Calculated properties

crystal; space group; system; method; remark; result
Cu at the Al site of the metastable Σ5 (310)[001] symmetric tilt boundary in θ-phase CuAl₂; -; areal concentration: one antisite defect in every 0.91 nm²; PBEsol; not checked against measurements; E_seg(free surface) − E_seg(interface) per antisite atom in the Rice-Wang model, with E_seg negative if bound and the most stable site on either fracture surface 0.40 eV
gaseous BiH; -; -; ωB97M-V//PBE0-D3(BJ); spin-orbit coupling is treated only roughly; ground-state spin multiplicity (2S+1) 3
methylated a-SiO₂ representing SiOCH, with surface densities of 2.8 nm⁻² for Si-CH₃ and 1.4 nm⁻² for OH; -; reaction O-H* + Si3H8 → O-SiH2(SiH3)* + SiH4, A = 1.45 nm² per cell; ωB97M-V//r2SCAN+rVV10; "r2SCAN+rVV10 missed its lab check on barriers; one patch of a glass that a learned potential made; the slab may have a lower form"; "activation barrier relative to the adsorbed state 1.90 eV; apparent activation energy relative to the separated reactants 1.33 eV"
breaking of the germanium-germanium bond in GeH₂(GeH₃)-GeH₃ (a molecular model of germanium) by liquid water; -; in neat water with 3 additional explicit waters, direct route without adduct formation; DLPNO-CCSD(T)/CBS//B3LYP-D4 plus ωB97M-V/SMD solvation; this method missed its lab check; "relative Gibbs energy of the pre-reactive complex (25 °C, separated reactants as zero) 23.5 kJ mol⁻¹; Gibbs free energy change from the separated reactants to the bond-cleaved intermediate bearing a new group on the central atom at 25 °C 167.9 kJ mol⁻¹; relative free energy of the product complex (PC) at 25 °C, with the sum of the isolated reactants set to zero 45.5 kJ mol⁻¹"
sp²-bonded a-BN; -; one Kr atom, at one supercell's bottleneck, ringed by 9 B and 9 N atoms and centred 2.07 Å from the nearest atom of the empty host, with a closest Kr–N contact of 2.60 Å; r2SCAN+rVV10; "the glass is a bond-switching model; bonds of the glass change"; "hop distance over the barrier 5.9 Å; max net atomic shift over the hop (glass atoms only) 0.4 Å; ΔE‡ for that one hop from the shallower to the deeper site (coarser settings) 1.20 eV; single-jump Ea from the more stable side (coarser settings) 1.81 eV"
reaction TiCl* + H* → Ti* + HCl* on Si-terminated TiSi(210) (axes b < c < a); -; -; r2SCAN+rVV10//rev-vdW-DF2; this method puts whole depositions too far uphill; ΔEr (each adsorbed species calculated separately) 2.42 eV
amorphous InGaZnO4; -; "Zn atom (bonded to 5 O; 3.02 Å from the defect) at an O vacancy (charge 0; the missing O was bonded to 3 In and 1 Zn; nearest metals Zn at 1.6 Å, In at 2.0 Å, In at 2.3 Å, In at 2.5 Å and Zn at 3.0 Å)"; r²SCAN; "not checked against measurements; a learned potential made the glass; with the core hole its sign may differ"; "Zn 1s XPS binding energy shift (initial-state approximation) referenced to the mean of all Zn sites in the defect-free film 0.06 eV; ΔEB(Zn 1s, initial state) with respect to the same site in the defect-free cell 0.04 eV"
Σ25 (430)[001] symmetric tilt grain boundary in fcc Al; -; -; r²SCAN; this method missed its lab check; "specific grain boundary energy 0.522 J/m^2; interfacial excess volume per unit area 0.31 Å"
oxygen vacancy in an orthorhombic Hf₀.₅Zr₀.₅O₂ capacitor with TiN(111) electrodes and 5.6 additional oxygen atoms per nm²; -; in Hf₀.₅Zr₀.₅O₂ (orthorhombic), d = 7.1 Å from the outer electrode plane at interface 1, bonded neighbors 2 Hf + 1 Zr, 6.3x10^13 cm^-2; LAK; one site in one model; Bader electrons gained by the electrode from the defect -0.39
aqueous HCl + Si(OH)₃(OSiF(OH)₂) reaction that gives SiFCl(OH)₂ + Si(OH)₄; -; purely implicit solvation in pure water, undissociated molecules at 1 M; r2SCAN-D4/SMD//B3LYP-D4; checked against only a few measurements; ΔG_rxn at 25 °C 17.5 kJ mol⁻¹
Mo; Im-3m; jump of one solute Al atom into a neighboring Mo vacancy, 2.73 Å jump with fractional vector 0.5, 0.5, 0.5; r2SCAN + a wind-force scattering model; "this method missed its lab check; its sign is often wrong in transition metals"; wind effective charge–resistivity product K for current along the hop direction (negative if the atom is pushed with the electrons) 45 μΩ cm
In-As bond breaking by HCl(aq) in InAs modeled as an InCl₂(H₂O)-AsH₂ cluster; -; via initial addition of the incoming ligand to the metal, 1 M etchant as a preformed complex, 3 added explicit waters; PBE0-D3(BJ)/SMD//B3LYP-D4; "this method missed its lab check; the change with temperature is unreliable; the metal has fewer neighbors than in many solids, so may react far more easily than its film; the metal may hold too few waters; ωB97M-V's barriers on metals are below measured ones"; decadic logarithm of the Eyring–Polanyi rate per bond in s⁻¹ at 80 °C with the pre-formed etchant complex at 1 mol dm⁻³ 5.9
an O vacancy near the interface of amorphous HfO2 on amorphous Al2O3; -; 1.9 Å into the amorphous HfO2 from interface 1, total charge 0, reaction: the O vacancy + H2 → 2 H on its cations; HISS; "one path at one site in one model; not checked against measurements"; "initial-state energy relative to the isolated neutral site and gas-phase H₂ 0.19 eV; TS energy referenced to the separated reactants, neutral site and gas-phase H₂ 0.32 eV; ΔEFS vs. neutral site + H₂(g) -1.17 eV"
a Ge dangling bond (backed by two Si and one Ge) near the interface of SiO2 on relaxed Si0.5Ge0.5(001); -; 0.5 Å into the Si0.5Ge0.5 from interface 2, total charge 0, reaction: Ge• + H2 → Ge-H + H; r²SCAN; "one path at one site in one model; the released atom ends up bonded, not free; the reactants have a lower arrangement; the same calculation in HSE06 missed its lab check"; energy change from the isolated neutral dangling bond and gaseous H₂ to the initial state 0.71 eV
Y interstitial in hydrogenated amorphous silicon carbonitride (a-SiCN:H, 39 at.% H); -; charge: +1, configurational average over supercells; PBEsol on r2SCAN geometries; "not checked against measurements; the glass is a bond-switching model; a lower path may be missing"; Em (10 Å, from lowest-energy site) 3.52 eV
β-Si3N4; P63/m; Y on Si's site, charge +1, spin 1, about Cs symmetry, nucleus: Si with 4 N at 1.70 to 1.78 Å, 1.78 Å from the atom with the most spin; HSE06; -; "integrated spin magnetization in the atom's Voronoi volume -0.003 electrons; s-orbital spin population in the atom's PAW sphere -0.005 electrons; l = 1 component of the spin population in the atom's PAW sphere -0.012 electrons; d-orbital spin population in the atom's PAW sphere 0.008 electrons"
Rh-for-W substitution in a freestanding 2H-phase WSe₂ monolayer; -; -; r2SCAN+rVV10; such values missed their lab check; "(+2/+1) double donor level above the valence band -0.45 eV; (+2/+1) double donor level below the conduction band 2.15 eV; ε(+2/+1) vs. vacuum -5.79 eV; (+1/0) donor level above the valence band 0.42 eV; (+1/0) donor level below the conduction band 1.28 eV; ε(+1/0) vs. vacuum -4.92 eV"
TiNi₂Cu; Pmmn; a < b setting; LAK; not checked against measurements; "areal ballistic conductance for transport normal to the (001) plane 0.440 ×10¹⁵ S/m²; areal ballistic conductance for transport normal to the (100) plane 0.774 ×10¹⁵ S/m²; areal ballistic conductance for transport normal to the (010) plane 0.725 ×10¹⁵ S/m²; areal ballistic conductance for transport normal to the (110) plane 0.703 ×10¹⁵ S/m²; areal ballistic conductance for transport normal to the (101) plane 0.625 ×10¹⁵ S/m²; areal ballistic conductance for transport normal to the (011) plane 0.551 ×10¹⁵ S/m²"
Ru adatom on a freestanding 2H-MoSe₂ monolayer; -; -; r2SCAN+rVV10; "the same atoms are lower as another defect; not checked against measurements"; neutral-defect formation energy with μ_Ru from hcp Ru 4.20 eV
the gas-phase protolysis ScCp3 + HCOOH → Sc(HCOO)Cp2 + CpH; -; -; PW6B95-D3(BJ)//ωB97X-D3(BJ); the same calculation in ωB97M-V missed its lab check on activation energies; enthalpy of activation at 298 K (singlet pathway, from separated reactants) -43.3 kJ mol⁻¹
w-AlN with 8.33% Y on the cation sublattice, ordered as complete columns parallel to c; -; fully relaxed Al₄₄Y₄N₄₈ supercell; LDA; the same calculation in r2SCAN+rVV10 missed its lab check; k_t² 8.4 %
AlHMe2 adsorbed on bare Ge(100), with buckled dimers (p(2×2)); -; molecular adsorption, coverage 0.78 nm⁻²; r2SCAN+rVV10; "this method missed its lab check; counts from the monomer, though the vapour can be largely dimers; at best metastable, as a reacted form is lower in r2SCAN+rVV10"; ΔE_ads (negative means binding) -1.04 eV
sigma-5 (310)[001] symmetric tilt grain boundary in fcc Ir with Si impurity; -; substitutional at an Ir site 0.6 Å from the GB plane, one solute per 0.94 nm²; r²SCAN; this method missed its lab check; ΔE_seg (bulk Ir substitutional reference, negative = exothermic segregation) -0.60 eV
gas-phase dissociation SiMeBr → SiMe + Br; -; -; r2SCAN-D4//ωB97X-D3(BJ); not checked against measurements; bond dissociation energy (BDE) at 0 K 3.86 eV
polar orthorhombic (Pca21) ZrO₂ with Al on 12.5% of the cation sites and F on 6.25% of the anion sites; -; fully relaxed Zr₂₈Al₄O₆₀F₄ supercell, one special quasi-random structure; PBEsol; "not checked against measurements; the polar phase is strongly distorted; a more distorted form of the stress-free polar phase is lower"; "lattice constant a 5.298 Å; unit-cell parameter b 5.001 Å; unit-cell edge c 5.060 Å"
gaseous SiH3(NHtBu); -; -; PBE0-D3(BJ); -; "d_Si-H (central atom-ligand bond) 1.485 Å; d_Si-N (central atom-ligand bond) 1.718 Å; central Si atomic charge from intrinsic atomic orbitals 0.78 e; Bader charge of the central Si atom 2.83 e"
Si-I; -; sulfur-vacancy complex, charge -1, spin 1/2, about Cs symmetry, nucleus: Si with 4 Si at 2.36 to 2.38 Å, 6.24 Å from the atom with the most spin, mean of 2 alike; r2SCAN on HSE06 geometries; "sensitive to the k-mesh; rough, as it's sensitive to the k-mesh; the isotropic part lacks core polarization"; "²⁹Si isotropic hf coupling (Axx + Ayy + Azz)/3 -16.7 MHz; anisotropic ²⁹Si hyperfine constant b (A∥ = a + 2b) -1.92 MHz"
dissociative ionization of gaseous CuCl(OH) by electron impact to give CuCl + OH⁺ + 2 e⁻; -; -; CCSD(T)//ωB97X-D3(BJ); not checked against measurements; thermochemical threshold at 0 K 15.40 eV
hydroxylated (-111)-oriented monoclinic HfO₂ surface with 2.3 × 10¹⁴ terminal and 2.3 × 10¹⁴ bridging OH per cm²; -; "band of the bend of OH bonded to two Hf (mixed with the skeletal bend at OH bonded to two Hf; symmetric Hf-O stretch of OH bonded to two Hf; the 5th highest in wavenumber of 5 such; 2 modes per cell) at the reacting site after the step O-H* + HfCl4 → O-HfCl3* + HCl, in-plane cell area of 1.3 nm²"; rev-vdW-DF2; "such values missed their lab check in r2SCAN+rVV10; the product may have lower forms; less sure, as it couples to atoms that were held"; harmonic vibrational frequency (intensity-weighted average) 479 cm⁻¹
gaseous SnFBr; -; name: bromofluorotin; binary-encounter-Bethe (BEB) theory on Hartree-Fock orbitals with an ωB97M-V threshold; not checked against measurements; "total electron-impact ionization cross section at the peak 8.45 Å²; electron energy at the peak of the ionisation cross section 66 eV"
clean (111) surface of copper; -; O atom (bonded to 2 H, and to Cu of the surface) of intact adsorbed H2O, adsorbed at a surface density of 1.14 × 10¹⁴ per cm²; r2SCAN ΔSCF on r2SCAN+rVV10 geometries; not checked against measurements; "EB(O 1s) + Φ(adsorbate-free surface) − EB(O 1s of O bonded to 2 H in gas-phase H₂O) -1.82 eV; oxygen 1s chemical shift (initial-state part, relative to oxygen bonded to 2 H in H₂O vapour, after adding the work function of the surface without adsorbates) 1.95 eV; relaxation contribution to the O 1s chemical shift relative to O bonded to 2 H in the free H₂O molecule, after addition of the adsorbate-free substrate's work function -3.77 eV"
3C-SiC; F-43m; Cd on C's site, charge +1, 3 unpaired electrons, no free-carrier scattering; r2SCAN + T-matrix and Boltzmann transport; "this method missed its lab check on dopants that give free carriers; the defect's scattering is probably a little low; leaves out scattering by the defect's spin or reorientation; may not be converged in the phonon mesh; rough, as it's largely extrapolated to long waves"; lattice thermal conductivity at 300 K for a defect concentration of 1 × 10²¹ cm⁻³ 53.4 W/mK